ZnTe (zinc telluride), Caᵢ migration, +2 charge state; r²SCAN (remark: this method missed its lab check); migration barrier (in all three dimensions): 1.37 eV
rhombohedral BaBiO3 (R-3), Ba migration by the vacancy mechanism, charge: 2, path: the easiest; r²SCAN on a learned potential's paths; migration barrier: 2.30 eV
zircon-type ZrSiO₄, Clᵢ migration, +1 charge state; RPA+ on r²SCAN's orbitals (remark: this method missed its lab check); migration barrier (along [0 0 1]): 0.31 eV
3C-SiC, Brᵢ migration, +1 charge state; RPA+ on HSE06's orbitals (remark: r2SCAN's barrier changed by -0.31 eV from the smaller supercell to the larger, so it may not be converged in the cell's size; In r2SCAN a form with the displaced host atom further from the guest, or the host further rearranged, lies up to 0.4 eV below the lowest compact form; this method missed its lab check); migration barrier (in all three dimensions): 1.51 eV
AlAs (aluminum arsenide), Liᵢ migration, +1 charge state; r²SCAN; migration barrier (in all three dimensions): 0.69 eV
GaP (gallium phosphide), diffusion of the Sc_Ga-V_Ga complex, -3 charge state; r²SCAN; migration barrier (in all three dimensions): 2.14 eV; top of the highest hop in which the guest moves: 0.34 eV
fluorite-type CaF₂, diffusion of the Cl_F-V_F complex, +1 charge state; r²SCAN; migration barrier (in all three dimensions): 0.49 eV; top of the highest hop in which the guest moves: 0.16 eV
garnet Y₃Al₅O₁₂, Nᵢ migration, -1 charge state; RPA+ on r²SCAN's orbitals (remark: this method missed its lab check); migration barrier (along [1 1 -1]): 0.98 eV
tetragonal intermetallic Fe₂MnAl (I4mm, #107), Feᵢ migration, path: the easiest; r²SCAN on a learned potential's paths; migration barrier: 0.63 eV
rhombohedral LiTaO₃, Fᵢ migration, -1 charge state; HSE06 (remark: this method missed its lab check); migration barrier (in all three dimensions): 0.58 eV
monoclinic AgB₄O₆F (C2, #5), Ag diffusion via vacancies, ion charge: 1, path: the easiest; HSE06 on a learned potential's paths; migration barrier: 0.69 eV
orthorhombic Sr₃Sn₂O₇ (strontium tin oxide) (Cmcm, #63), Oᵢ migration, path: the easiest; HSE06 on a learned potential's paths; migration barrier: 1.57 eV
Ge, Tiᵢ migration, +1 charge state, unpaired electrons: 3; HSE06; migration barrier (in all three dimensions): 1.26 eV
tetragonal SrAu₃Ge (strontium gold germanide) (P4/nmm, #129), Sr diffusion via vacancies, path: the easiest; r²SCAN on a learned potential's paths; migration barrier: 1.38 eV
zincblende BAs, Alᵢ migration, +3 charge state; r²SCAN; migration barrier (in all three dimensions): 2.11 eV
tetragonal Ba₄SnS₅ (barium tin sulfide) (I4, #79), S diffusion via vacancies, ion charge: -2, path: the easiest; r²SCAN+rVV10 on a learned potential's paths; migration barrier: 1.04 eV
ordered zincblende SiGe, Ruᵢ migration, neutral, unpaired electrons: 2; HSE06 (remark: The search reached its limit of time before it had tried every likely hop, so a lower path is likelier than usual); migration barrier (in all three dimensions): 1.06 eV
tetragonal SnO, Taᵢ migration, +3 charge state; r²SCAN (remark: r2SCAN's barrier changed by +0.70 eV from the smaller supercell to the larger, so it may not be converged in the cell's size); migration barrier (within the (0 0 1) plane): 1.97 eV
WSe2 (P63/mmc), Mo migration by the interstitial mechanism, bulk 2H, charge +1, unpaired electrons: 5; HSE06; migration barrier (within the (0 0 1) plane): 0.58 eV
Y2O3 (Ia-3), Zn migration by the vacancy mechanism, bixbyite, on Y's site, paired with a vacancy of Y, charge -4; r²SCAN (remark: The guest and the vacancy have formal charges of one sign, so they may repel, and be kept together only by the definition); migration barrier (in all three dimensions): 2.35 eV
orthorhombic ZnGa₂O₄ (zinc gallium oxide) (Imma, #74), Zn diffusion via vacancies, ion charge: 2, path: the easiest; r²SCAN on a learned potential's paths; migration barrier: 0.45 eV
zircon-type HfSiO₄, Fᵢ migration, -1 charge state; RPA+ on r²SCAN's orbitals (remark: this method missed its lab check); migration barrier (along [0 0 1]): 0.05 eV
TiO2, Ar migration by the interstitial mechanism, anatase, charge 0; RPA+ on r²SCAN's orbitals (remark: this method missed its lab check); migration barrier (in all three dimensions): 0.59 eV
GaN (gallium nitride), Clᵢ migration, +1 charge state; HSE06 (remark: this method missed its lab check); migration barrier (in all three dimensions): 1.16 eV